Computed values

Task: estimate the r2SCAN+D3(BJ) result for a Ga_Zn center in cubic Zn4B6O13 (I-43m) (1 out of 8).
Answer: total spin magnetic moment of the cell 1 Bohr magnetons and maximum local spin moment 0.176 Bohr magnetons

Q: What does HSE06+D3(BJ) give for orthorhombic TaMo3Se7Cl (Amm2) (two dopants in close proximity) (remark: doubtful: it includes the strain energy of another functional's geometry)?
A: The energy of the pair relative to the two isolated defects is 0.562 eV.

Task: estimate the rev-vdW-DF2 result for BiSbSTe2 (Cm).
Answer: computed electronic band gap 0.53 eV

Q: What does r2SCAN+rVV10 give for hexagonal Sc2CS(11-20) (P63/mmc) (film 6.8 angstroms in thickness)?
A: The ionization potential (IP) is 4.23 eV.

Task: estimate the MVS result for a Ga_Cr center in alpha-Cr (1 out of 32).
Answer: near-Fermi-level density of states (DOS, window half-width ≈ 0.4 eV) 0.679 states/eV per atom

Q: What does HSE06 give for a neutral Ca_Mg center in orthorhombic Ca2MgSbBi (Cmc21) (pure-element reservoirs, 30-atom supercell) (remark: doubtful: it includes the strain energy of another functional's geometry)?
A: The formation energy is -0.15 eV.

Task: estimate the HSE06 result for a neutral Si-on-Zn antisite in BaZn2Si2 (I4/mmm) (25-atom cell).
Answer: near-Fermi-level density of states (DOS, window half-width ≈ 0.4 eV) 0.185 states/eV per atom

Task: estimate the HSE06 result for Ta5Ni4P4 (P-1).
Answer: near-Fermi-level density of states (DOS, window half-width ≈ 0.4 eV) 0.253 states/eV per atom

Task: estimate the HISS result for a (101) film of Pt4Ag (about 10 Å thick ({531} on the underlying cubic axes), with Rh for the outermost Pt) (remark: doubtful).
Answer: maximum local spin moment 1.545 Bohr magnetons

Q: What does rVV10 give for a Sb_Se center (next to 1 Mo and 2 Ti) in triclinic TiMo3Se3Te5 (P1) (1 out of 6) (remark: doubtful: it relaxed to a cell whose proportions differ from the given one's by over 8%)?
A: The near-Fermi-level density of states (DOS, window half-width ≈ 0.4 eV) is 0.556 states/eV per atom.

Q: What does OFR2 give for rock salt ZrN?
A: The near-Fermi-level density of states (DOS, window half-width ≈ 0.2 eV) is 0.334 states/eV per atom and the mean Fermi velocity ⟨v_F⟩ is 10.14 10⁵ m/s.

Task: estimate the r2SCAN result for a Li_Pd center in tetragonal BaPdGa6 (P4/mmm) (1 out of 4).
Answer: cell length a 4.503 Å, cell length c 8.011 Å, average of the 8 shortest interatomic distances from the doping site 2.628 Å and ΔV_atom/V_atom 0.577 %

Q: What does r2SCAN+SOC give for cubic V3Mo(110) (Fm-3m) (film 6.4 angstroms in thickness)?
A: The computed electronic band gap is 0.00 eV.

Task: estimate the HSE06 result for trigonal TiTa2WN4 (P3m1).
Answer: near-Fermi-level density of states (DOS, window half-width ≈ 0.4 eV) 0.171 states/eV per atom

Task: estimate the HSE06 result for rhombohedral Cd3Zn2S2Te3(11-20) (R3m) (film 6.4 angstroms in thickness).
Answer: computed electronic band gap 2.47 eV

Task: estimate the r2SCAN+SOC result for a Si_Ge center in orthorhombic TiCoGe (Pnma) (1 out of 8).
Answer: near-Fermi-level density of states (DOS, window half-width ≈ 0.4 eV) 0.705 states/eV per atom